{"compound": "RhYP", "space_group": "I41md", "method": "GGA-PBEsol", "average volume per atom [Å³ per atom]": 18}
{"compound": "K2CuNbS4", "space_group": "Fddd", "system": "Pb substituting for Cu, 1 in 4", "method": "MVS", "total spin moment per cell [μB]": 1.004, "maximum spin magnetic moment on a single atom [μB]": 0.269}